Within r2SCAN, an O atom (bonded to 4 In at 2.14 to 2.28 Å) (the higher in coupling of 2 such) in amorphous In2O3 (defect-free, quenched sample 3) (remark: such values missed their lab check; a learned potential made the glass; the sign means little, as η is near 1) is found to have a quadrupole coupling C_Q of ¹⁷O of 1.90 MHz and a field-gradient asymmetry η of 0.93.
Within ωB97M-V/SMD//B3LYP-D4 with no outer waters, the aqueous [Ce(HO2)3(H2O)4]⁺ ion (roughly bicapped square antiprismatic, singlet, ligand bound by 3 O and 3 OH, protonated at coordinated O ×3; ligand, in any protonation state: peroxide) is found to have a lowest Wiberg bond order from Ce to the ligand's O of 0.84, a highest Wiberg bond order from Ce to the ligand's O of 0.85, a lowest Wiberg bond order from Ce to the ligand's OH of 0.29, a highest Wiberg bond order from Ce to the ligand's OH of 0.30, a lowest Wiberg bond order from Ce to water of 0.29 and a highest Wiberg bond order from Ce to water of 0.32.
Within rev-vdW-DF2, the reaction Mo((CH3)3CN)2(N(CH3)2)2* → Mo(CH3C(CH2)(CH3)N)((CH3)3CN)(N(CH3)2)2* + H* on Mo(110) precovered with 1.1 (CH3)3CN per nm² (periodic surface cell of 1.75 square nanometres) (remark: this method missed its lab check on clean surfaces' barriers) is found to have an energy of the transition state relative to the gas-phase reactant of -3.44 eV and an energy of the transition state less that on the clean surface, both relative to the gas of 0.48 eV.
monoclinic Nb2Se3 (P21/m) (r2SCAN-relaxed structure, b < a < c) was studied in LAK + Boltzmann transport with a constant mean free path (remark: not checked against measurements), where its transverse orbital magnetoresistance Δρ/ρ (averaged over three axes, with field times mean free path at 100 T nm) equals 3.2 %, its transverse orbital magnetoresistance Δρ/ρ (averaged over three axes, with field times mean free path at 1000 T nm) equals 69 %, its longitudinal orbital magnetoresistance Δρ/ρ (averaged over three axes, with field times mean free path at 100 T nm) equals 1.6 % and its longitudinal orbital magnetoresistance Δρ/ρ (averaged over three axes, with field times mean free path at 1000 T nm) equals 27 %.
Within ωB97M-V/SMD//B3LYP-D4, the NH3-assisted Si-O hydrolysis step in aqueous etching of SiO2 (modeled by the Si(OSiH3)2(OH)-OSiH3 cluster) (3 additional explicit H₂O, etchant at 1 mol L⁻¹, associative reaction path) (remark: this method missed its lab check) is found to have a Gibbs energy barrier at 25 °C (largest rise from the reactants or any minimum reached first) of 58.6 kJ/mol, a log10 of the Eyring rate per bond in s⁻¹ (25 °C, 1 mol/L of etchant) of 2.5 and a log10 of the second-order Eyring rate constant per bond in L mol⁻¹ s⁻¹ (25 °C, dilute limit) of 2.5.
Within PBE0-D3(BJ)//ωB97X-D3(BJ), the gas-phase dissociative ionization e⁻ + RhCl2(OH) → RhCl(OH) + Cl⁺ + 2 e⁻ (remark: not checked against measurements; a ground state's spin is unsure) is found to have a thermochemical threshold energy at 0 K of 15.32 eV.
The etch step (*O)3Si(OH) + FNO(g) → (*O)3SiF + OH(NO)(g) (FNO replacing OH) on hydroxylated low-cristobalite SiO2(101) with 4.9 non-geminal silanols per nm² (in-plane supercell area: 1.63 nm2) was studied in r2SCAN+rVV10, where its zero-point correction to the activation barrier (from the adsorbed state) equals 0.01 eV, its zero-point correction to the transition-state energy (relative to the separated reactants) equals 0.05 eV, its zero-point correction to the adsorption energy before reaction equals 0.04 eV and its zero-point correction to the reaction energy (from the separated reactants to the separated products) equals 0.03 eV.
gas-phase negative ion formation via e⁻ + SnH3Cl → SnH3⁻ + Cl was studied in r2SCAN-D4//ωB97X-D3(BJ) (remark: not checked against measurements), where its thermochemical threshold energy at 0 K equals 2.07 eV.
Within transition-state theory on optB88-vdW//r2SCAN+rVV10, the reaction [C2H5O]* + Hf(OtBu)4 → OtBu* + [C2H5O]Hf(OtBu)3 (Hf(OtBu)4 = tetrakis(tert-butoxo)hafnium) at a full inhibitor layer of ethanol (bound by EtOH → C2H5O* + ½ H2; 5.7 per nm²), less one molecule per cell, on bare (0001) face of ruthenium (supercell area 1.57 nm², p_gas = 10 Pa) (remark: not checked against measurements; an unconfirmed saddle; with estimated vibrations) is found to have a log10 of the rate constant of the reaction from the adsorbed state in s⁻¹ (250 °C) of -7.6.
Cr substituting for Al (CrAl) in zinc blende AlAs was studied in r2SCAN, where its Bader charge of the Cr atom (defect charge +1) equals 1.05 e, its Bader charge of the Cr atom (defect charge 0) equals 1.04 e and its Bader charge of the Cr atom (defect charge -1) equals 0.94 e.
an O vacancy in amorphous In-Zn oxide (In:Zn = 5:1) (174-atom sample no. 1) was studied in HSE06 (relaxed in HSE06) (remark: a learned potential made the glass; not checked against measurements; the RPA puts such levels lower in energy), where its transition level below conduction band (+2/0, between each charge's most stable site) equals -0.38 eV.
Within transition-state theory with Eckart tunneling on CCSD(T)//ωB97X-D3(BJ), the abstraction reaction AlH(CH3)2 + OH → AlH(CH2)(CH3) + H2O in the gas phase (remark: this method's rates of abstraction were about tenfold off measurements; in ωB97M-V at 300 °C it's limited by collisions, so only an upper bound; overstated, as the saddle lies below the reactants; the pair may be trapped as a complex) is found to have a log10 of the rate constant in cm³ molecule⁻¹ s⁻¹ (100 °C, high-pressure limit) of -9.2, a log10 of the rate constant in cm³ molecule⁻¹ s⁻¹ (200 °C, high-pressure limit) of -9.2, a log10 of the rate constant in cm³ molecule⁻¹ s⁻¹ (300 °C, high-pressure limit) of -9.1 and a log10 of the rate constant in cm³ molecule⁻¹ s⁻¹ (400 °C, high-pressure limit) of -9.1.
Within r2SCAN+rVV10, the reaction SiH3Cl(g) → SiH3* + Cl* (dissociative adsorption; SiH3 goes to the Si rest atom and Cl to the Si adatom) at an adatom and the nearest rest atom (bare Si and bare Si) on clean Si(111)-2×2 with adatoms (computational cell spanning 1.54 nm^2) is found to have a change in the cell's outward dipole (at the transition state, from the surface before the step) of -0.11 e Å, a Hirshfeld charge of the reacting Cl atom (at the transition state) of -0.13 e and a change in the cell's outward dipole (with the products adsorbed, from the surface before the step) of -0.06 e Å.
a substrate-free film of 6 cation layers cut parallel to (0001) from a wurtzite-type AlN crystal (P63mc) (cell: 2×2, cell area: 33 Å², adsorbates per cell: 4 × (Cl⁻ on positive face + H⁺ on negative face)) was studied in PBEsol on r2SCAN+rVV10 geometries (remark: not checked against measurements; unsure, as the film's gap is nearly or fully closed in r2SCAN+rVV10; includes the effect of the field from its faces' net charge), where its excess energy per surface area (mean of both faces, relative to the crystal and free HCl at 0 K) equals 0.374 J/m², its energy relative to the bulk wurtzite (P63mc) phase and free HCl at 0 K equals 64.8 meV per cation and its energy change from the bare film (per pair of charges put on the faces, taking up HCl, negative if favorable) equals -3.367 eV.
dissociative electron ionisation of an isolated RuH(CO)4 molecule into RuH(CO)3⁺, neutral CO and 2 outgoing electrons was studied in B2GP-PLYP-D3(BJ)//ωB97X-D3(BJ) (remark: not checked against measurements), where its thermochemical threshold energy at 0 K equals 8.91 eV.
the gas-phase dissociative ionization e⁻ + Ru(chd)(CO)2 → Ru(CO)2⁺ + chd + 2 e⁻ (chd: 1,3-cyclohexadiene) was studied in ωB97M-V//ωB97X-D3(BJ) (remark: not checked against measurements), where its thermochemical threshold energy at 0 K equals 9.90 eV.
an uncharged 180° domain wall in an SnS-type monolayer of SnS (started on a row with an upper metal, two walls per 10 cells) was studied in r2SCAN+rVV10 (remark: not checked against measurements; the wall may be at a saddle, and functionals differ widely), where its wall energy (negative if stripes are preferred) equals 58.39 meV/Å, its wall width (from the steepest gradient between rows) equals 6.0 Å and its peak polar displacement between the walls as a share of the uniform layer's equals 1.
Hf0.5Zr0.5O2:Ba (Pca2₁, 3.12% cation-site substitution, 1.56% of O sites vacant for charge balance) (ε_biax = +2%, (111) film, one Zr16Hf15BaO63 SQS, monodomain, axes: 1 long, 3 along P (P = 0 in fluorite)) was studied in LDA (remark: not checked against measurements), where its elastic constant C44 equals 82 GPa, its elastic constant C55 equals 74 GPa and its elastic constant C66 equals 107 GPa.
Within ωB97X-D3(BJ), the abstraction reaction TaCl5 + SiCl3 → TaCl4 + SiCl4 in the gas phase is found to have a Hirshfeld charge on the Ta in the first product of 0.54 e, a Si-Cl distance (new bond in the second product) of 2.02 Å, a Si-Cl Mayer bond order (new bond in the second product) of 1.25 and a Hirshfeld charge on the Si in the second product of 0.34 e.
the gas-phase reaction AlCl3(OH2) → AlCl3 + H2O was studied in ωB97M(2)//PBE0-D3(BJ) (remark: this method missed its lab check), where its bond dissociation enthalpy at 298 K equals 109.1 kJ/mol.
Within binary-encounter-Bethe (BEB) theory on Hartree-Fock orbitals with an ωB97M-V threshold, gaseous SiCl(SH) (name: chloro(sulfanyl)silicon) (remark: not checked against measurements) is found to have an electron-impact ionization rate coefficient (Maxwellian electrons, kT = 2 eV) of 3.7e-16 m³/s, an electron-impact ionization rate coefficient (Maxwellian electrons, kT = 3 eV) of 2.8e-15 m³/s, an electron-impact ionization rate coefficient (Maxwellian electrons, kT = 5 eV) of 1.7e-14 m³/s and an electron-impact ionization rate coefficient (Maxwellian electrons, kT = 10 eV) of 8.2e-14 m³/s.
an O vacancy near the interface in Hf0.5Zr0.5O2/SiO2/Si(001) (0.1 Å into the amorphous Hf0.5Zr0.5O2 from interface 3, the second interface of SiO2 with Hf0.5Zr0.5O2, at a site bonded to 1 Si + 1 Zr) was studied in TASK (remark: one site in one model; a metastable level in HSE06; a lower structure may be missing; the same calculation in HSE06 missed its lab check), where its transition level above valence band of Si (+2/+1) equals 0.58 eV.
Within r2SCAN, the cubic Au(100) surface (Fm-3m) (16.5 Å thick slab, relaxed (1×1) surface, cleaved between atomic layers 2.06 Å apart) is found to have a work function of 5.10 eV. When it is measured, the work function is 5.22 eV (fcc, single crystal, (100) face).
Within PBEsol + transition-state theory with r2SCAN vibrations, cubic Al2Ca (Fd-3m) (Ca-rich by 0.2 at.%) (remark: the same calculation in r2SCAN missed its lab check on diffusion in compounds; a lower path may exist) is found to have a Arrhenius activation energy at 300 °C of the net-transport (not tracer) diffusivity of whole formula units of 1.51 eV, a log10 of the net-transport (not tracer) diffusivity of whole formula units in cm²/s at 100 °C of -24.9, a log10 of the net-transport (not tracer) diffusivity of whole formula units in cm²/s at 300 °C of -17.8 and a log10 of the net-transport (not tracer) diffusivity of whole formula units in cm²/s at 400 °C of -15.8.
An O atom (neighbours Ga at 1.92 Å (which has 4 O), In at 2.16 Å (4 O), In at 2.37 Å (6 O), Zn at 2.37 Å (4 O); 2.19 Å from the defect) at an O vacancy (charge +2; the missing O was bonded to 1 In and 2 Ga; nearest metals Ga at 1.9 Å, Ga at 2.0 Å, In at 2.6 Å, In at 3.0 Å and Zn at 3.5 Å) in low-density amorphous structure of InGaZnO4 at 5.24 grams per cubic centimetre was studied in LAK ΔSCF on r2SCAN geometries (remark: not checked against measurements; a learned potential made the glass; without the cell's charged background, about 0.2 eV higher per unit of positive charge), where its core-level O 1s binding-energy shift (relative to its element's mean in the defect-free film) equals 0.59 eV.
Within LDA, wurtzite Al0.67Sc0.33N with La on 16.7% of the cation sites (stress-free, one quasi-random Al24Sc16La8N48 cell) (remark: the same calculation in r2SCAN+rVV10 missed its lab check) is found to have an optical permittivity perpendicular to c of 6.41 and an optical permittivity along c of 6.57.
B occupying a Si site at the coincidence-site-lattice Σ5 (310)[001] symmetric tilt boundary in fluorite CoSi2 (one segregated atom for every 0.89 nm² of boundary) was studied in r2SCAN (remark: not checked against measurements; the host has moments that may be an artifact; the fracture surfaces are metastable), where its Rice-Wang change in the work of separation per solute atom (negative if embrittling) (solute left where the cleavage finds it) equals 1.14 eV, its change in the work of separation per area (solute left where the cleavage finds it) equals 0.20 J/m² and its free-surface segregation energy from a substitutional site in bulk CoSi2 (negative if bound) (solute left where the cleavage finds it) equals -0.85 eV.
An In atom (neighbours O at 2.05, 2.06, 2.08 and 2.11 Å; nearest metal Zn at 3.23 Å; 2.56 Å from the defect) at an O vacancy holding two H (charge +1; as two H on metals; the missing O was bonded to 2 In and 1 Ga; nearest metals Ga at 1.7 Å, In at 2.1 Å, Zn at 3.1 Å, In at 3.3 Å and Zn at 3.3 Å) in amorphous In-Ga-Zn oxide (In:Ga:Zn = 5:1:6) was studied in HSE06 on r2SCAN geometries (remark: a learned potential made the glass; the structure isn't a minimum in HSE06; this form is never the stable one in HSE06), where its net s spin on the atom (in its PAW sphere) equals -0.003 electrons, its net p spin on the atom (in its PAW sphere) equals -0.002 electrons and its net d spin on the atom (in its PAW sphere) equals 0.001 electrons.
orthorhombic La2Ni2In (Pbam) (r2SCAN-relaxed structure, c < a < b) was studied in LAK + Boltzmann transport with a constant mean free path (remark: the same calculation in r2SCAN missed its lab check; so anisotropic that a polycrystal's value can lie far from the mean), where its apparent carrier density from the size of the mean Hall coefficient at 295 K equals 1.77 ×10²² cm⁻³ and its Hall mobility at 295 K per nm of mean free path equals 1.62 cm²/(V s).
Si substituting for B (SiB) in zinc blende BN (defect charge of +1) was studied in r2SCAN, where its displacement of Si from the lattice site equals 0.00 Å.
a single gas-phase pair of neutral Mn and Re atoms (energies in the center-of-mass system, collision at zero impact parameter, lowest state found) was studied in scalar-relativistic ωB97M-V (remark: not checked against measurements), where its distance of closest approach (at 300 eV) equals 0.843 Å, its distance of closest approach (at 1000 eV) equals 0.637 Å and its distance of closest approach (at 3000 eV) equals 0.4608 Å.
An O atom (bonded to 4 In; 2.66 Å from the defect) at interstitial H (charge -1; as H on metal; nearest metals In at 1.9 Å, In at 1.9 Å, In at 2.4 Å, Zn at 2.7 Å and In at 3.0 Å) in amorphous mixed oxide of indium, gallium and zinc in the atomic proportions 10:1:1 was studied in r2SCAN (remark: such values missed their lab check; a learned potential made the glass; usually not the lowest form at this charge), where its quadrupole coupling C_Q of ¹⁷O equals -2.22 MHz and its field-gradient asymmetry η equals 0.25.